| Formula | System | Method | Remark | Result |
|---|---|---|---|---|
| gaseous Al(CH3)Br2 | 10 Pa in 100 Pa of N2 | unimolecular rate theory on r²SCAN-D4//PBE0-D3(BJ) | the same calculation in ωB97M-V missed its lab check on main-group rates | log10(k_max / s⁻¹) for total one-step unimolecular decomposition at 100 °C, with k_max an upper bound -26.5 |
| gaseous HfCpCl3 | 10 Pa in N2 carrier gas at 100 Pa | unimolecular rate theory on r²SCAN-D4//PBE0-D3(BJ) | the same calculation in ωB97M-V missed its lab check on main-group rates | log10(k_max / s⁻¹) for total one-step unimolecular decomposition at 100 °C, with k_max an upper bound -38.1; log10(k_max / s⁻¹) for total one-step unimolecular decomposition at 200 °C, with k_max an upper bound -26.0; log10(k_max / s⁻¹) for total one-step unimolecular decomposition at 300 °C, with k_max an upper bound -18.2; log10(k_max / s⁻¹) for total one-step unimolecular decomposition at 400 °C, with k_max an upper bound -12.7; T(k_tot,upper = 0.01 s⁻¹) for one-step unimolecular decomposition 750 °C |